Computed values

According to PBE, Sn_As (site 3 of 7) in Ga4Al3As7 in No. 8 (1/21 substitution) has a computed gap between filled and empty levels of 0.000 eV.

According to HSE06@PBE, Be_i^{×} in CsBe2BO3F2 in No. 155 (36-atom supercell) has a computed gap between filled and empty levels of 3.724 eV.

At the HSE06 level, a neutral W vacancy in WSSe in P-3m1 (24-atom cell) (remark: doubtful: the moment doesn't fit the electron count, so bands are partly filled on this k-mesh) shows a computed gap between filled and empty levels of 0.000 eV, a net spin moment of the cell of 1.5 μB and a largest spin moment on one atom of 0.144 μB.

According to PBE, CuInSTe in No. 24 has a computed gap between filled and empty levels of 0.034 eV.

At the LDA level, a neutral Se vacancy (next to 2 Pb and 4 Sn) in SnPbSe2 in P4/mmm (32-atom cell) shows a computed gap between filled and empty levels of 0.000 eV.

At the GFN1-xTB (tight binding) level, Cl_Se (site 1 of 4) in WMoS2Se2 in No. 6 (doped with 25% chlorine) shows a computed gap between filled and empty levels of 0.000 eV.

At the PBE+D3(BJ) level, CdHg5S6 in No. 6 shows a computed gap between filled and empty levels of 0.000 eV.

At the HSE06@PBE level, S_Tl^{×} in Tl2As2SnS6 in No. 147 (33-atom supercell) shows a computed gap between filled and empty levels of 0.970 eV, a net spin moment of the cell of 1 μB and a largest spin moment on one atom of 0.240 μB.

At the rev-vdW-DF2 level, As_Te (site 3 of 7) in Mo4SeTe7 in No. 156 (1/21 substitution) shows a computed gap between filled and empty levels of 0.000 eV.

According to r2SCAN, Ge substituting for Ga (site 3 of 6) in Ga3AsSb2 in Pm (1 in 12) has a computed gap between filled and empty levels of 0.000 eV.

At the LDA level, C_Ge (site 5 of 6) in SnSi5Ge6 in No. 156 (doped with 4.17% carbon) shows a computed gap between filled and empty levels of 0.000 eV.

At the HSE06@PBE level, a neutral F interstitial in rutile ZnF2 in P42/mnm (24-atom cell) shows a computed gap between filled and empty levels of 3.197 eV, a net spin moment of the cell of 1 μB and a largest spin moment on one atom of 0.361 μB.

According to PBEsol, Sb_Ga^{×} (site 1 of 3) in In3Ga3As5Sb in No. 156 (48-atom supercell) has a computed gap between filled and empty levels of 0.000 eV.

At the rSCAN level, As_Se in Mo2SeTe3 in No. 156 (1/4 substitution) shows a computed gap between filled and empty levels of 0.000 eV.

At the HSE06 level, V_P^{×} (next to 2 B) in B3AlP4 in No. 115 (32-atom supercell) (remark: doubtful: the step to a band edge, which was taken from another method's bands, may not hold here) shows a computed gap between filled and empty levels of 0.000 eV.

At the PBE level, C_N (4-fold site) in MgSiN2 in No. 160 (doped with 25% carbon) shows a computed gap between filled and empty levels of 0.000 eV.